r2SCAN+rVV10//rev-vdW-DF2 run on *C2H4 + *O → *CH2CH + *OH on Rh(211) (remark: the same calculation in rev-vdW-DF2 missed its lab check; the slab's lower magnetic state isn't used) finished: barrier height from the separately adsorbed reactants = 1.21 eV
r2SCAN+rVV10//rev-vdW-DF2 run on Al(CH3)3F* + MoO2F* → Al(CH3)2F* + MoO2(CH3)F* on Mo(110) (remark: the same calculation in rev-vdW-DF2 missed its lab check; close to its periodic image, so may depend on the cell's size; only an estimate, as no saddle converged) finished: barrier height from the separately adsorbed reactants = 0.11 eV
r2SCAN+rVV10//rev-vdW-DF2 run on *CH3C(C)C(C)CH3 + *O → *CH3C(C)C(C)CH2 + *OH on Ru(10-11) (remark: the same calculation in rev-vdW-DF2 missed its lab check) finished: barrier height from the separately adsorbed reactants = 1.14 eV
rev-vdW-DF2 run on *CCHCHO + *O → *CCHCO + *OH on Ir(111) (remark: this method missed its lab check) finished: barrier height from the separately adsorbed reactants = 1.91 eV
rev-vdW-DF2 run on surface step NH3* + I* ⟶ NH2* + HI* on TaSi2(10-12) terminated by Si (remark: this method missed its lab check; the surface itself rearranges) finished: barrier height from the separately adsorbed reactants = 1.56 eV
optB88-vdW//rev-vdW-DF2 run on reaction SiH4* + Cl* → SiH3* + HCl* on Si-terminated C54-TiSi2(111) precovered with 7.3 Cl per nm², cell cross-section 1.36 nm^2 (remark: the same calculation in rev-vdW-DF2 missed its lab check on clean surfaces' barriers; the surface itself rearranges; the layer rearranges into a lower form than its reference; an adsorbed state may be short-lived; the layer has a lower arrangement that the search missed; the layer rearranges into a higher form than its reference, and a lower one may exist; may include a further rebuilding of the surface; a lower path may have been missed) finished: barrier height from the separately adsorbed reactants = 1.65 eV, transition-state energy relative to the separately adsorbed products = 1.07 eV
rev-vdW-DF2 run on reaction AlCl* + H* → Al* + HCl* on Al-terminated γ-TiAl(110) (remark: this method missed its lab check) finished: barrier height from the separately adsorbed reactants = 2.63 eV
r2SCAN+rVV10//rev-vdW-DF2 run on formation of Al(N(CH3)2)2F* and TiF3* from Al(N(CH3)2)2* and TiF4* on the Al termination of Al3Ti(110) (remark: the same calculation in rev-vdW-DF2 missed its lab check) finished: barrier height from the separately adsorbed reactants = 0.59 eV
RPBE//rev-vdW-DF2 run on surface step Ta(C2H5)Cl4* + H* ⟶ TaCl4* + C2H6* on Al3Ta(110) terminated by Al (remark: a lower minimum lies just before the saddle) finished: barrier height from the separately adsorbed reactants = 0.36 eV
optB88-vdW//rev-vdW-DF2 run on formation of Mo(NH2)* and H2O* from Mo(NH2)(OH)* and H* on the (001) facet of β-Mo2N terminated by both molybdenum and nitrogen (remark: the same calculation in rev-vdW-DF2 missed its lab check; the program warned about an electronic state; a much lower path may exist) finished: barrier height from the separately adsorbed reactants = 2.42 eV
RPBE//rev-vdW-DF2 run on the reaction Ti(NH2)CpCl2* + H* → Ti(NH2)CpCl* + HCl* on N/Ti-terminated TiN(100) (remark: only an estimate, as no saddle converged; a reactant or product has no intact minimum) finished: barrier height from the separately adsorbed reactants = 1.84 eV
rev-vdW-DF2 run on reaction between adsorbed H2O and one oxygen adatom giving 2 surface-bound OH species on the silicon-terminated (111) face of NiSi2 (remark: this method missed its lab check) finished: barrier height from the separately adsorbed reactants = 0.00 eV
rev-vdW-DF2 run on formation of Al(N(CH3)2)3Cl* and RuCl(CO)3* from Al(N(CH3)2)3* and RuCl2(CO)3* on the Al termination of RuAl(100) (remark: this method missed its lab check; close to its periodic image, so may depend on the cell's size; further bonds break past the saddle) finished: barrier height from the separately adsorbed reactants = 1.06 eV
rev-vdW-DF2 run on *CH3N(C)CH2 + *O → *CH3N(C)CH + *OH on W(110) (remark: this method missed its lab check) finished: barrier height from the separately adsorbed reactants = 1.49 eV
r2SCAN+rVV10//rev-vdW-DF2 run on hydrogen transfer step MeC(NiPr)2* + NH3* → MeC(NiPr)(NHiPr)* + NH2* on Cu(111), HiPr-amd: N,N'-diisopropylacetamidine, iPr-amd: N,N'-diisopropylacetamidinate (remark: the same calculation in rev-vdW-DF2 missed its lab check) finished: barrier height from the separately adsorbed reactants = 0.87 eV
RPBE//rev-vdW-DF2 run on the reaction Ta(NH2)F* + H* → Ta(NH2)* + HF* on N-terminated ε-TaN(10-11) (remark: freeing the products takes more than this barrier; a much lower path may exist; a reactant or product has no intact minimum) finished: barrier height from the separately adsorbed reactants = 3.09 eV
optB88-vdW//rev-vdW-DF2 run on the reaction WCl6* + SiI3* → WCl5* + SiClI3* on Si-terminated tetragonal WSi2(112) (remark: the same calculation in rev-vdW-DF2 missed its lab check; only an estimate, as no saddle converged; further bonds break past the saddle) finished: barrier height from the separately adsorbed reactants = 1.20 eV
optB88-vdW//rev-vdW-DF2 run on surface step SiH4* + F* ⟶ SiH3* + HF* on Mo3Si(110) terminated by Si (remark: the same calculation in rev-vdW-DF2 missed its lab check) finished: barrier height from the separately adsorbed reactants = 1.72 eV
RPBE//rev-vdW-DF2 run on the reaction Co(tmeda)Cl2* + AlCl2* → Co(tmeda)Cl* + AlCl3* on Al/Co-terminated CoAl(110), tmeda: tetramethylethylenediamine (remark: may include the slab's own magnetism; a lower minimum lies just before the saddle; only an estimate, as no saddle converged; the top lies below the separated reactants or products) finished: barrier height from the separately adsorbed reactants = -0.06 eV
optB88-vdW//rev-vdW-DF2 run on elementary step *NH + *O → *OH + *N on the Ni-terminated (100) surface of δ-phase Ni2Si (b < a < c setting) (remark: the same calculation in rev-vdW-DF2 missed its lab check) finished: barrier height from the separately adsorbed reactants = 0.78 eV